DFT results

formula  space group  system  theory  remark  result
a-SiN:H ([H] = 20 at.%, cell composition Si₄₄N₆₂H₂₆)  -  reaction Si-H + CH3OH → Si-OCH3 + H2 of one molecule with one Si-H bond, H bound to 1 Si is displaced from Si with 1 H and 3 N ligands, at a single representative 1.48 Å bond  PBE0-D3(BJ) on r²SCAN+rVV10 geometries  the same calculation in r2SCAN+rVV10 missed its lab check on reaction energies; the glass is a bond-switching model  reaction energy ΔE (from the isolated molecule and bare glass, byproduct released as gas, negative if favorable) -0.56 eV
unsupported 6-cation-layer Hf₀.₅Zr₀.₅O₂ (001) slab cleaved from the monoclinic P21/c phase  -  Hf/Zr in alternate layers, double-sided adsorption, 2 NH₃ per side, cell area 27 Å²  HSE06 on r²SCAN+rVV10 geometries  not checked against measurements; sensitive to the arrangement of H; the k-mesh can miss a band edge  electron affinity (EA) from the bulk conduction band minimum, higher-vacuum-level face -0.07 eV; bulk-based EA of the surface with the lower E_vac -0.25 eV
alpha-Al2O3  R-3c  Cl on O's site next to interstitial H, in its lowest form at each charge  DD-r²SCAN  not checked against measurements  transition level (2+/0) above E_v 6.34 eV; dε(+2/0)/dP, referenced to the VBM 0 meV/GPa; pressure derivative of the (+2/0) level depth below the conduction-band minimum 51 meV/GPa
bare Co(0001) surface  -  ordered monolayer of the amine C6H7N (R-NH2 → RNH2*, R = phenyl), grafting density 4.76 molecules/nm², 2 per simulation cell  rev-vdW-DF2  this kind of calculation missed its lab check  monolayer thickness d between the uppermost atoms of the uncoated substrate and of the molecules, neglecting H 5.9 Å
Ni substituting for Si at the metastable form of the coincidence interface of Si-terminated NiSi2(111) with O-terminated α-quartz SiO2(0001)  -  Si-site antisite (2.0 Å from the interface plane, one per 0.88 nm²), 7:4 commensurate cells, misorientation 19.1°, SiO₂ strains 2.4% and 2.4%  r2SCAN meta-GGA  not checked against measurements; an idealized interface, with no sites tried inside the SiO2; the partner has distorted; the clean interface may be only metastable  bulk-to-segregation-site energy difference for the solute, substitutional in bulk NiSi₂ as reference (negative = exothermic segregation) 1.55 eV
Al  Fm3̄m, no. 225  substitutional Y on the Al site at the (111) intrinsic stacking fault, ΔE = E(site) − E(bulk site)  r²SCAN (VASP)  not checked against measurements  E_seg (hexagonal stacking, 1.2 Å from the fault midplane) -0.310 eV; relative energy of the site with local cubic stacking at a distance of 3.5 Å from the middle of the fault -0.206 eV; relative energy of the site with local cubic stacking at a distance of 5.8 Å from the middle of the fault 0.043 eV; relative energy of the site with local cubic stacking at a distance of 10.4 Å from the middle of the fault -0.014 eV
Cu  Fm3̄m, no. 225  (111) cleavage through a layer of substitutional Os on Cu sites, Γ_Os = 4.52 nm⁻² (1 per 4 primitive 2D cells), cell charge q = 0, cleaved between atomic planes spaced by 2.06 Å  r2SCAN meta-GGA  -  decohesion energy for complete rigid separation 3.515 J m⁻²
isolated neutral Ti–Ba atom pair  -  lowest-energy state found, separate α and β spatial orbitals  scalar-relativistic LDA  unlike r2SCAN's  N↑ − N↓ at 2 Å separation 0.00
surface-bound HF on silicon-terminated TaSi₂(101̄2)  -  -  rev-vdW-DF2  this method missed its lab check on binding energies  ΔG_ads (harmonic approximation, 200 °C, 10 Pa) 0.70 eV; ΔG_ads (harmonic approximation, 300 °C, 10 Pa) 0.88 eV; ΔG_ads (harmonic approximation, 400 °C, 10 Pa) 1.06 eV
a free-standing (011) film of 8 cation layers cut from polar orthorhombic (Pca21) HfO2  -  polar axis c, with 1 × (Cl⁻ added on the positive face and H⁺ added on the negative face) per 37 Å² cell  r²SCAN+rVV10  not checked against measurements  average net cation charge from Bader analysis in cation layer 1, counted from the face with positive bound charge 2.59 e; average net cation charge from Bader analysis in cation layer 2, counted from the face with positive bound charge 2.64 e; average net cation charge from Bader analysis in cation layer 3, counted from the face with positive bound charge 2.66 e; average net cation charge from Bader analysis in cation layer 4, counted from the face with positive bound charge 2.66 e; average net cation charge from Bader analysis in cation layer 5, counted from the face with positive bound charge 2.66 e; average net cation charge from Bader analysis in cation layer 6, counted from the face with positive bound charge 2.66 e
SiH₄(ads) on Rh(111) with an initial acetylacetonate coverage of 1.9 per nm²  -  1.57 nm² cell, acac: acetylacetonate  r²SCAN+rVV10//rev-vdW-DF2  the same calculation in rev-vdW-DF2 missed its lab check on clean surfaces; an adsorbed state may be short-lived; it may split as it lands; the slab's lower magnetic state isn't used  adsorption energy (negative values indicate binding) -0.50 eV
gas-phase dissociative ionization e⁻ + SnMe(NH2) → SnMe + NH2⁺ + 2 e⁻  -  -  CCSD(T)//ωB97X-D3(BJ)  not checked against measurements  0 K thermochemical threshold energy 14.38 eV
the gas-phase reaction SiMe3(NEt2) + H2O → SiMe2(NEt2)(OH) + CH4  -  -  transition-state theory on CCSD(T)//PBE0-D3(BJ)  not checked against measurements; the barrier from the reactants' complex may be much higher  base-10 logarithm of the per-molecule reaction rate in s⁻¹ at 200 °C and p(co-reactant) = 100 Pa -20.1; base-10 logarithm of the per-molecule reaction rate in s⁻¹ at 300 °C and p(co-reactant) = 100 Pa -16.4; base-10 logarithm of the per-molecule reaction rate in s⁻¹ at 400 °C and p(co-reactant) = 100 Pa -13.7
Pb_S point defect in suspended monolayer 2H-WS₂  -  -  HSE06 hybrid DFT  such sites, shapes and spins missed their lab check  spin magnetic moment per supercell, charge state +2 0.0 μ_B; shortest Pb–W bond length, charge state +2 3.25 Å; Pb Bader charge, charge state +2 0.93 e; spin magnetic moment per supercell, charge state +1 1 μ_B; shortest Pb–W bond length, charge state +1 3.16 Å; Pb Bader charge, charge state +1 0.76 e
hexagonal La2O3  P-3m1  interstitial Pt  r²SCAN with HSE06 band edges  a lower state may be missing; spin-orbit coupling matters here, and is left out; less sure for a partly filled d or f shell; r2SCAN misplaces the host's 4f levels; an unsure finite-size correction; the host's gap may be too narrow  transition level (4+/2+) above E_v 1.64 eV; transition level (4+/2+) below E_c 3.65 eV
amorphous In-Zn oxide (In:Zn = 1:3)  -  O atom (bonded to 2 In and 2 Zn; 2.99 Å from the defect) at an O vacancy (charge +2; the missing O was bonded to 3 In and 1 Zn; nearest metals Zn at 1.7 Å, In at 2.6 Å, In at 2.7 Å, In at 2.8 Å and Zn at 3.2 Å)  r2SCAN meta-GGA  such values missed their lab check; a learned potential made the glass; includes a lasting rearrangement of the glass  oxygen-17 quadrupolar coupling C_Q -1.50 MHz; EFG tensor asymmetry 0.62
gas-phase reaction GeH2F2 → GeHF2 + H  -  -  CCSD(T)//PBE0-D3(BJ)  -  bond dissociation enthalpy (BDE) at 298 K 358.9 kJ mol⁻¹
unsupported 4-cation-layer ZrO₂ (001) slab cleaved from the monoclinic P21/c phase  -  bare surfaces  one-shot HSE06 on r²SCAN+rVV10 orbitals and geometries  this method missed its lab check; the k-mesh can miss a band edge  ionization energy (IE) from the bulk VBM to the mean vacuum level of the two faces 8.38 eV
monoclinic (P21/c) Hf0.5Zr0.5O2 with S on 3.12% of the anion sites  -  0 GPa, Hf₁₆Zr₁₆O₆₂S₂ quasirandom supercell, single configuration  r²SCAN+rVV10  not checked against measurements  minimum pseudocubic lattice parameter 5.126 Å; pseudocubic lattice parameter b_pc, with a_pc ≤ b_pc ≤ c_pc 5.229 Å; longest cell edge in the pseudocubic setting 5.263 Å
CHClBr₂ → CHClBr + Br (gas phase)  -  -  PBE0-D3(BJ)//ωB97X-D3(BJ)  not checked against measurements  bond dissociation energy at 0 K 2.45 eV
MoCl₅ adsorbed on clean Si(100)-(2×2), primitive cell, buckled dimers  -  0.85 intact molecules per nm²  r²SCAN+rVV10  at best metastable, as a reacted form is lower in r2SCAN+rVV10  adsorbate net charge from Bader analysis -1.64 e; vacuum level shift ΔE_vac due to adsorption 0.13 eV; magnitude of the net Hirshfeld spin moment on the adsorbate 2.87 μ_B
a-In–Ga–Zn–O with cation ratio In:Ga:Zn = 2:2:1  -  O atom (bonded to 2 In, 1 Ga and 1 Zn; to 1 In, 1 Ga and 1 Zn without the defect; 3.30 Å from the defect) at interstitial H (charge -1; as H on metal; nearest metals Zn at 1.6 Å, In at 2.1 Å, Ga at 2.7 Å, In at 2.8 Å and In at 3.3 Å)  HSE06 on r²SCAN geometries  such values missed their lab check; a learned potential made the glass; usually not the lowest form at this charge; includes a lasting rearrangement of the glass  oxygen-17 quadrupolar coupling C_Q 0.89 MHz
H dissociation step SiHOC(CH₃)(CHC(CH₃)(O))(ad) → SiOC(CH₃)(CHC(CH₃)(O))(ad) + H(ad) on the Si-terminated IrSi(011) slab (bulk cell with b < a < c)  -  -  optB88-vdW//rev-vdW-DF2  not checked against measurements  reaction energy relative to isolated adsorbed species, without coadsorbate interactions 0.51 eV
W  Im3̄m, no. 229  fully relaxed (112)[111̄] shear deformation  r2SCAN meta-GGA  -  ΔV/V_0 at shear strain γ = 1.4% 0.0 %; ΔV/V_0 at shear strain γ = 3.5% 0.1 %; ΔV/V_0 at shear strain γ = 7% 0.2 %; ΔV/V_0 at shear strain γ = 10.5% 0.5 %; ΔV/V_0 at shear strain γ = 14% 0.9 %; ΔV/V_0 at shear strain γ = 17.5% 1.4 %